{"formula": "monoclinic S₅SeTaW₂", "sg": "Cm", "case": "P incorporated on the S sublattice (site 3 of 3), doped with 20% phosphorus", "xc": "optB88-vdW", "electronic density of states near the Fermi level (within about 0.4 eV) [states/eV per atom]": 0.557}
{"formula": "tetragonal NTaW", "sg": "P4/nmm", "case": "Sb incorporated on the Ta sublattice, on 1 of 8 sublattice sites", "xc": "WC", "electronic density of states near the Fermi level (within about 0.4 eV) [states/eV per atom]": 0.269}
{"formula": "hexagonal GeNi₂", "sg": "P6̄2m", "xc": "optB88-vdW", "electronic density of states near the Fermi level (within about 0.4 eV) [states/eV per atom]": 0.469}
{"formula": "tetragonal C₂CrNb₂W", "sg": "P4mm", "xc": "LAK", "electronic density of states near the Fermi level (within about 0.4 eV) [states/eV per atom]": 0.485}
{"formula": "cubic Cu₇In", "sg": "Fm3̄m", "case": "neutral In vacancy defect, supercell of 32 atoms", "xc": "HSE03", "electronic density of states near the Fermi level (within about 0.4 eV) [states/eV per atom]": 0.229}
{"formula": "hexagonal Al₉Ni₂Sr", "sg": "P6/mmm", "xc": "AM05", "electronic density of states near the Fermi level (within about 0.4 eV) [states/eV per atom]": 0.321}
{"formula": "triclinic In₆IrSSe₂", "sg": "P1", "case": "Br incorporated on the Se sublattice (5-fold site), on 1 of 6 sublattice sites", "xc": "DFT (r2SCAN)", "remark": "doubtful: the average over energy may be far from the value at the Fermi level itself, and can even change the other way", "electronic density of states near the Fermi level (within about 0.4 eV) [states/eV per atom]": 0.149}
{"formula": "monoclinic Ge₅NbSi₃Ti₃", "sg": "P2", "case": "Zn incorporated on the Ge sublattice (next to 4 Ge, 1 Nb, 5 Si and 4 Ti), on 1 of 15 sublattice sites", "xc": "hybrid DFT (HSE06)", "electronic density of states near the Fermi level (within about 0.4 eV) [states/eV per atom]": 0.265}
{"formula": "SrCu3Ge2", "sg": "P63/mmc", "case": "neutral Ge vacancy, 36-atom cell", "xc": "DFT (r2SCAN)", "electronic density of states near the Fermi level (within about 0.4 eV) [states/eV per atom]": 0.391}
{"formula": "211 MAX phase AlCTa₂", "case": "neutral interstitial H atom, supercell of 32 atoms", "xc": "revTPSS", "electronic density of states near the Fermi level (within about 0.4 eV) [states/eV per atom]": 0.310}
{"formula": "Nb2Ni3Si", "sg": "R-3m", "xc": "DFT (r2SCAN)", "electronic density of states near the Fermi level (within about 0.4 eV) [states/eV per atom]": 1.187}
{"formula": "monoclinic Mo₂Ta₂W₃", "sg": "C2/m", "case": "Hf incorporated on the Ta sublattice, on 1 of 8 sublattice sites", "xc": "DFT (PBEsol)", "electronic density of states near the Fermi level (within about 0.4 eV) [states/eV per atom]": 0.585}
{"formula": "orthorhombic In₃N₂P", "sg": "Cmc2₁", "case": "Ga incorporated on the In sublattice (site 3 of 3), on 1 of 12 sublattice sites", "xc": "hybrid DFT (HSE06)", "electronic density of states near the Fermi level (within about 0.4 eV) [states/eV per atom]": 0.035}
{"formula": "hexagonal BaCrS₃", "sg": "P6₃/mmc", "xc": "MS0", "electronic density of states near the Fermi level (within about 0.4 eV) [states/eV per atom]": 0.472, "spin polarization around the Fermi energy [%]": 47.68, "maximum atom-resolved spin moment [μB]": 2.291}
{"formula": "rock-salt CTh", "case": "P incorporated on the C sublattice, on 1 of 16 sublattice sites", "xc": "r²SCAN+D3(BJ)", "electronic density of states near the Fermi level (within about 0.4 eV) [states/eV per atom]": 0.407}
{"formula": "Al2PAs", "sg": "R-3m", "case": "Sb substituting for As, 12.5% Sb", "xc": "r²SCAN+SOC", "electronic density of states near the Fermi level (within about 0.4 eV) [states/eV per atom]": 0.276}
{"formula": "monoclinic La₅P₄S", "sg": "C2/m", "case": "As incorporated on the P sublattice (site 1 of 2), on 1 of 12 sublattice sites", "xc": "hybrid DFT (HSE06)", "electronic density of states near the Fermi level (within about 0.4 eV) [states/eV per atom]": 0.190}
{"formula": "trigonal In₃Pt₂", "sg": "P3̄m1", "case": "Be incorporated on the In sublattice (11-fold site), on 1 of 18 sublattice sites", "xc": "rMS-RPBEl", "electronic density of states near the Fermi level (within about 0.4 eV) [states/eV per atom]": 0.243}
{"formula": "rhombohedral CrMn₃Mo₂", "sg": "R3̄m", "xc": "BLYP", "electronic density of states near the Fermi level (within about 0.4 eV) [states/eV per atom]": 1.360}
{"formula": "tetragonal Ge₂Ni₃Pt", "sg": "P4mm", "xc": "DFT (PBEsol)", "electronic density of states near the Fermi level (within about 0.4 eV) [states/eV per atom]": 0.285}
{"formula": "trigonal Mo₂N₆V₃Zr", "sg": "P3m1", "case": "neutral interstitial C atom, supercell of 48 atoms", "xc": "DFT (PBEsol)", "electronic density of states near the Fermi level (within about 0.4 eV) [states/eV per atom]": 0.483}
{"formula": "CaPdNiAl5", "sg": "Imm2", "xc": "r²SCAN-L", "electronic density of states near the Fermi level (within about 0.4 eV) [states/eV per atom]": 0.348}
{"formula": "hexagonal Mn₃SiTi₂", "sg": "P6₃/mmc", "xc": "PBEsol+SOC", "electronic density of states near the Fermi level (within about 0.4 eV) [states/eV per atom]": 1.166}
{"formula": "TiSnTaSe6", "sg": "P3m1", "xc": "HISS", "electronic density of states near the Fermi level (within about 0.4 eV) [states/eV per atom]": 0.212}
{"formula": "HfZrNb2N4", "sg": "P3m1", "case": "neutral Nb-on-Zr antisite, 32-atom cell", "xc": "DFT (r2SCAN)", "electronic density of states near the Fermi level (within about 0.4 eV) [states/eV per atom]": 0.263}
{"formula": "hexagonal AuBaMg", "sg": "P6̄m2", "case": "neutral Au on the Mg site, supercell of 24 atoms", "xc": "HISS", "electronic density of states near the Fermi level (within about 0.4 eV) [states/eV per atom]": 0.608}
{"formula": "cubic Br₆Fr₂V", "sg": "Fm3̄m", "case": "Fe incorporated on the vanadium sublattice, on 1 of 4 sublattice sites", "xc": "DFT (PBEsol)", "electronic density of states near the Fermi level (within about 0.4 eV) [states/eV per atom]": 0.477, "spin polarization around the Fermi energy [%]": 48.80, "net spin magnetic moment per cell [μB]": 4.867, "maximum atom-resolved spin moment [μB]": 1.859}
{"formula": "tetragonal Bi₂Pd₉Pt", "sg": "P4/mmm", "case": "Zn incorporated on the Pd sublattice (site 2 of 4), on 1 of 18 sublattice sites", "xc": "hybrid DFT (HSE06)", "electronic density of states near the Fermi level (within about 0.4 eV) [states/eV per atom]": 0.395}
{"formula": "monoclinic ordered Sn₀.₁₈₇₅Ge₀.₄₃₇₅Si₀.₃₇₅", "sg": "Cm", "case": "Ga incorporated on the Ge sublattice (site 2 of 7), on 1 of 14 sublattice sites", "xc": "hybrid DFT (HSE06)", "electronic density of states near the Fermi level (within about 0.4 eV) [states/eV per atom]": 0.082}
{"formula": "monoclinic Al₈Hf₃Nb", "sg": "Cm", "case": "Ga incorporated on the Al sublattice (site 2 of 4), on 1 of 24 sublattice sites", "xc": "WC", "electronic density of states near the Fermi level (within about 0.4 eV) [states/eV per atom]": 0.418}
{"formula": "perovskite EuH₃Li", "case": "Cu incorporated on the Li sublattice, on 1 of 7 sublattice sites", "xc": "HSE03", "electronic density of states near the Fermi level (within about 0.4 eV) [states/eV per atom]": 0.005, "net spin magnetic moment per cell [μB]": 49, "maximum atom-resolved spin moment [μB]": 6.865}
{"formula": "monoclinic Au₂CuSn₃", "sg": "C2/m", "xc": "mTASK", "electronic density of states near the Fermi level (within about 0.4 eV) [states/eV per atom]": 0.321}